Within r²SCAN, Hf2PtAl3 [P6_3/mmc] is found to have a C11 of 275 GPa, a C12 of 84.7 GPa, a C13 of 91.5 GPa, a C33 of 301 GPa and a C44 of 105 GPa.
Within r²SCAN, Mg8AgZn2 [C2/m] is found to have a C44 of 34.7 GPa, a C55 of 15.7 GPa, a C66 of 28.3 GPa, a C15 of -9.8 GPa, a C25 of 1.1 GPa and a C35 of 5.0 GPa.
LaPt2Cu [R-3m] was studied in r²SCAN, where its C11 equals 247 GPa, its C12 equals 113 GPa, its C13 equals 102 GPa, its C33 equals 227 GPa, its C44 equals 41.0 GPa and its C14 equals 5.9 GPa.
CaLaGa3OS6 [P2_1] was studied in r²SCAN, where its C11 equals 110 GPa, its C12 equals 32.7 GPa, its C13 equals 32.2 GPa, its C22 equals 108 GPa, its C23 equals 47.8 GPa and its C33 equals 107 GPa.
Zr2Zn2Ga [Cmmm] was studied in r²SCAN, where its C11 equals 206 GPa, its C12 equals 68.9 GPa, its C13 equals 86.7 GPa, its C22 equals 205 GPa, its C23 equals 78.0 GPa and its C33 equals 162 GPa.
C2H3CuN4S [P2_1/c] was studied in r²SCAN+rVV10, where its C44 equals 16.5 GPa, its C55 equals 26.5 GPa, its C66 equals 17.2 GPa, its C15 equals -22.2 GPa, its C25 equals 3.1 GPa and its C35 equals -11.8 GPa.
C6H8BaN6O8 [P-1] was studied in r²SCAN+rVV10, where its C11 equals 39.1 GPa, its C12 equals 26.2 GPa, its C13 equals 28.1 GPa, its C22 equals 44.6 GPa, its C23 equals 31.1 GPa and its C33 equals 94.2 GPa.
MnNbO3 [P-1] was studied in r²SCAN+U, where its C45 equals 6.6 GPa, its C46 equals 2.8 GPa and its C56 equals 6.5 GPa.
Within r²SCAN, TiVP [Pnma] is found to have a C11 of 353 GPa, a C12 of 147 GPa, a C13 of 94.7 GPa, a C22 of 298 GPa, a C23 of 117 GPa and a C33 of 403 GPa.
MoMn2B4 [Immm] was studied in r²SCAN, where its C11 equals 580 GPa, its C12 equals 141 GPa, its C13 equals 115 GPa, its C22 equals 460 GPa, its C23 equals 125 GPa and its C33 equals 546 GPa.
Within r²SCAN, GdAu [Pm-3m] is found to have a C11 of 129 GPa, a C12 of 69.7 GPa and a C44 of 33.0 GPa.
BaMg2Au2Sn2 [R-3m] was studied in r²SCAN, where its C11 equals 122 GPa, its C12 equals 36.4 GPa, its C13 equals 26.0 GPa, its C33 equals 79.5 GPa, its C44 equals 20.2 GPa and its C14 equals 18.4 GPa.